DFT results

crystal  symmetry  method  strong optical absorption onset E_onset at 10 μm⁻¹ [eV]  optical reflectivity at a wavelength of 589 nm [%]  refractive index at a wavelength of 589 nm  extinction coefficient k at 589 nm  refractive index at a wavelength of 193 nm  extinction coefficient k at 193 nm
Cu₂BiScSe₄  Amm2  r²SCAN  1.440  37.35  3.637  1.312  1.559  1.579